Simulation summary

[ωB97M-V/SMD//B3LYP-D4] aqueous oxidation of the Si-Si bond of SiF-Si at a corner of a ten-atom cage cut from silicon and capped with H, as on a (111) face (a cluster model of silicon) by HO2⁻, 3 additional explicit water molecules, 1 M etchant, stepwise oxidation (remark: this method missed its lab check): reactant complex (RC) electronic energy relative to infinitely separated reactants = -26.6 kJ mol⁻¹, electronic energy of the first saddle point (Si–O bond making with H transfer) relative to the separated-reactant asymptote = -10.7 kJ mol⁻¹, ΔEel (separated reactants → INT1 adduct) = -79.3 kJ mol⁻¹, electronic energy change from the isolated reactants to the second intermediate (bond cleaved, center bearing a new group) = -57.9 kJ mol⁻¹, electronic energy of the third transition state relative to the separated reactants (Si-O forms, O-O breaks and H transfer) = 1.9 kJ/mol, electronic energy of the post-reactive complex measured from the reactants at infinite separation = -569.3 kJ mol⁻¹
[r²SCAN+rVV10] α-cristobalite SiO2(101) with 4.9 single silanols per nm², band of the O-H stretch of OH bonded to Si (the lower in wavenumber of 2 such; one mode per cell) at the reacting site after the step O-Hf(C5H5)(NMe2)2* → O-HfH(C5H5)(NMe2)* + MeN=CH2 (earlier: HfCp(NMe2)3 binds at O-H and loses NMe2 as HNMe2), 1.6 nm² cell (remark: the product may have lower forms): average bond length for the stretching mode = 0.975 Å, Cartesian spring constant between the bonded atoms along the internuclear axis = 42.1 eV/Å²
[RPBE on rescaled r²SCAN geometries] W [#229], isolated 4.04 nm thick (110) slab, number of atomic layers: 18, T: 300 K, transport axis: [11̄1̄] (remark: not checked against measurements): Sharvin conductance per unit width with EF shifted by -0.2 eV = 44.8 G₀/nm, Sharvin conductance per unit width with EF shifted by -0.1 eV = 45.1 G₀/nm, Sharvin conductance per unit width with EF shifted by +0.1 eV = 51.8 G₀/nm, Sharvin conductance per unit width with EF shifted by +0.2 eV = 57.4 G₀/nm
[r²SCAN+rVV10] Mo(110) with its terrace covered by 3.6 Br per nm², etch step *MoBr + *Br → MoBr2(g) (the Mo is an adatom, and takes Br from the terrace), simulation cell with a 1.12 nm² cross-section parallel to the surface (remark: not checked against measurements): ΔE_rxn before desorption of the products = 0.04 eV
[HSE06 hybrid DFT] InGaZnO₄ [#10], S interstitial migration, with its cations ordered, path: the lowest for long-range travel along one line, charge +2 (remark: not checked against measurements): migration energy barrier = 1.46 eV
[r²SCAN ΔSCF on r²SCAN+rVV10 geometries] bare Ru(0001), surface Ru atom (bonded to 9 Ru, and to C and S of the adsorbate; 0.2 Å above the adsorbate-free surface's top heavy atom) beside reacted thiophene (rearranged), coverage 0.99 per nm² (remark: its lab check passed, but had no case like this; other products may be lower): Ru 3d5/2 binding energy (referenced to the Fermi level, calibrated to one measured line) = 279.93 eV, Ru 3d5/2 core-level shift with respect to the substrate line = -0.07 eV, initial-state contribution to the substrate-referenced ruthenium 3d5/2 binding-energy shift = -0.13 eV, ΔBE_final(Ru 3d5/2) vs. substrate peak = 0.06 eV
[RPBE//r²SCAN+rVV10] otherwise bare (101̄0) surface of β-Si₃N₄ with 4.5 Cl adatoms per nm², reaction 1/2 Cl2(g) → Cl(surface), simulation cell with a 1.32 nm² cross-section parallel to the surface (remark: not checked against measurements; a rebuilt layer, which a real surface needn't reach): coverage-averaged reaction energy, 0 → this coverage = -2.25 eV, mean reaction energy between 3.0 nm⁻² and this coverage = -1.02 eV
[r2SCAN meta-GGA] an extra H atom in amorphous Pd80Si20, in one cell, at the highest saddle of the easiest endless path, with nearby atoms Pd 1.70, Pd 1.70, Pd 1.70 Å away, without zero-point energy (remark: this method missed its lab check on diffusion barriers; for H in metallic glasses such barriers are mostly above the measured ones; a learned potential made the glass): activation energy of permeability (per atom, from H₂ gas) = 0.19 eV, diffusion activation energy ED = 0.30 eV
[r²SCAN+rVV10] a free-standing (101) film of 8 cation layers cut from polar orthorhombic (Pca21) HfO2, polar axis c, with 1 × (O added as a peroxide) on each face per 36 Å² cell (remark: not checked against measurements; includes the effect of the field from its faces' net charge; it may have no barrier to the lower form; only metastable): slab energy in excess of the bulk crystal and free O₂ at 0 K, divided by the total area of both surfaces = 2.330 J m-2, relative energy ΔE taking the bulk m-phase (P21/c) and isolated O₂ at 0 K as zero = 706.4 meV per cation, adsorption energy per O atom as peroxide, relative to the bare film and O₂ (negative if favorable) = -0.090 eV, E − E_min (E_min: lowest energy found for this film) = 48 meV per cation
[HSE06 hybrid DFT] Si DB with three O nearest neighbours near the Si(001)/SiO₂ interface (model #4), 3.3 Å into a-SiO₂ from interface 1 (EF = E_VBM of Si, μ set by H₂ molecules) (remark: one site in one model; its depth differs with its charge; not checked against measurements): defect formation energy at charge +1, measured from the H-passivated configuration of the site = 1.14 eV
[rev-vdW-DF2] single Pt adatom on bare Ti-terminated TiN(111): distance to the closest Ti atom at the energetically most favorable site = 2.51 Å, had at the global-minimum site (zero at the clean surface's outermost atom) = 1.88 Å, q_Bader at the most stable adsorption site = -1.12 e, abs(μ_spin) on the adatom (Hirshfeld, lowest site) = 0.02 Bohr magnetons
[PBEsol + Landauer transport] asymmetric 52.2° grain boundary (5 -11 3)/(-5 -9 7) (Σ31) in fcc Rh (remark: the same calculation in r2SCAN missed its lab check): ASR (area-specific resistance) = 0.407 fΩ m², mean electron reflectivity seen from the (5 1̄1 3) grain = 49.4 %, mean electron reflectivity seen from the (5̄ 9̄ 7) grain = 47.2 %, Landauer G/A = 1.188 ×10¹⁵ S/m²